Calculated properties

At the PBEsol level, a neutral V(B) center in tetragonal LaCo2B2 (space group I4/mmm) (25-atom cell, chemical potentials of the pure elements) shows a formation energy E_f of 2.46 eV.